Nb3Ir3Ge2Si in P-62m | WC (remark: doubtful: the average over energy may be far from the value at the Fermi level itself, and can even change the other way) | DOS near EF (about ±0.2 eV): 0.935 states/eV per atom
Nb₃WCN₂ in No. 44 | r2SCAN | DOS near EF (about ±0.2 eV): 0.339 states/eV per atom
Ni7Ge in P-6m2, +2.4% biaxial strain in the (0001) plane | HSE06 (remark: doubtful: the cell isn't fully relaxed) | DOS near EF (about ±0.2 eV): 0.351 states/eV per atom | spin polarization near the Fermi level: -37.04 % | highest spin moment of any atom: 1.007 μB | strain energy Es: 56.00 meV per atom | mean in-plane normal stress in the tension-positive convention: 3.902 GPa
MgMn2Rh3 in P4/mmm | PBEsol | DOS near EF (about ±0.2 eV): 0.817 states/eV per atom | spin polarization near the Fermi level: 72.78 % | highest spin moment of any atom: 3.214 μB